Calculated properties

## GaAs, vacancy-oxygen pair (VGa–OAs), charge 0, spin 1, about Cs symmetry, nucleus: As with 4 Ga at 2.45 to 2.49 Å, 6.77 Å from the atom with the most spin, mean of 2 alike
HSE06 hybrid DFT results
remark: the isotropic part lacks core polarization; in a test radical the isotropic part was over 25% off the all-electron value
isotropic part of the ⁷⁵As hyperfine interaction: 13.1 MHz
axial component T of the As-75 hyperfine tensor (A∥ = a_iso + 2T): 5.76 MHz

## alpha-quartz SiO2 (space group P3221), fluorine-arsenic pair (FO–AsSi), charge +1, spin 1/2, about C1 symmetry, nucleus: As with 3 O at 1.69 to 1.72 Å, part of the defect and with the most spin
HSE06 hybrid DFT results
remark: this charge is never the stable one; the isotropic part lacks core polarization; in a test radical the isotropic part was over 25% off the all-electron value
isotropic part of the ⁷⁵As hyperfine interaction: 3408 MHz
axial component T of the As-75 hyperfine tensor (A∥ = a_iso + 2T): 136 MHz